NiH (space group Fm-3m), neutral B interstitial, 32-atom cell, H-rich by GGA-PBEsol => formation energy 1.08 eV
GaAlP2 (space group R3m), neutral Ga interstitial, 28-atom cell, from the pure elements by PBE+D3(BJ) (remark: doubtful: it includes the strain energy of another functional's geometry) => formation energy 3.19 eV
1T'-MoTe2, neutral H in an interstitial position, supercell of 24 atoms, under molybdenum-rich conditions by PBE+D3(BJ) => formation energy 0.48 eV
Au3Ag (space group R-3m), neutral Ag vacancy, 32-atom cell, Au-rich by MACE-MPA-0 (machine-learned potential) => formation energy 0.51 eV
B1 LiCl, neutral vacancy on the Cl sublattice, supercell of 32 atoms, under lithium-rich conditions by r²SCAN (remark: doubtful: it includes the strain energy of another functional's geometry) => formation energy 0.87 eV
B2 AlIr, neutral antisite Ir on the Al sublattice, supercell of 32 atoms, under aluminum-rich conditions by PET-OMat-S (machine-learned potential) => formation energy 5.60 eV
In2GaAlP4 (space group Cm), neutral P vacancy (site 5 of 8), 32-atom cell, from the pure elements by MACE-MPA-0 (machine-learned potential) => formation energy 1.82 eV
ZrMoN2 (space group P-6m2), neutral Zr vacancy, 36-atom cell, from the pure elements by GGA-PBEsol => formation energy 1.61 eV
C40 MoSi2, neutral antisite Mo on the Si sublattice, supercell of 27 atoms, under molybdenum-rich conditions by MACE-MPA-0 (machine-learned potential) => formation energy 1.31 eV
MoW3S8 (space group Imm2), neutral W vacancy (site 1 of 2), 24-atom cell, from the pure elements by MACE-MPA-0+D3(BJ) (machine-learned potential) => formation energy 5.20 eV
orthorhombic MgSiN2, neutral vacancy on the N sublattice (site 1 of 2), 32-atom supercell, elemental reference states by PBE+D3 (remark: doubtful: it includes the strain energy of another functional's geometry) => formation energy 5.76 eV
cubic SrTiO3, neutral O self-interstitial, 40-atom supercell, elemental reference states by r²SCAN (remark: doubtful: it includes the strain energy of another functional's geometry) => formation energy 4.36 eV
Y2GeI2 (space group No. 166), neutral I self-interstitial, 35-atom supercell, elemental reference states by PBE+rVV10L (remark: doubtful: it includes the strain energy of another functional's geometry) => formation energy 1.87 eV
ordered MoS1.5Se0.5 (space group No. 164), neutral vacancy on the Se sublattice, 36-atom supercell, elemental reference states by GGA-PBE (remark: doubtful: it includes the strain energy of another functional's geometry) => formation energy 2.02 eV
MgCdAl4O8 (space group F-43m), neutral Li interstitial, 28-atom cell, from the pure elements by MACE-MPA-0 (machine-learned potential) => formation energy 2.16 eV
NbSi3C4 (space group P3m1), neutral Si-on-Nb antisite, 32-atom cell, from the pure elements by GGA-PBE (remark: doubtful: it includes the strain energy of another functional's geometry) => formation energy -0.85 eV